Rh(EtCp)(CO)2 adsorbed on Rh(111) precovered with 10.2 O per nm², 1.57 nm² cell / rev-vdW-DF2 / net Bader charge on the adsorbate: 0.37 e / work function change on adsorption: -1.35 eV / highest harmonic wavenumber of the adsorbate: 3188 cm-1
Al(CH3)2 adsorbed on (110)-oriented RhAl with Al/Rh termination after predeposition of 15.8 Rh atoms/nm², cell cross-section 1.01 nm^2 / rev-vdW-DF2 (remark: an adsorbed state may be short-lived) / net Bader charge on the adsorbate: 1.01 e / work function change on adsorption: -0.51 eV / highest harmonic wavenumber of the adsorbate: 3026 cm-1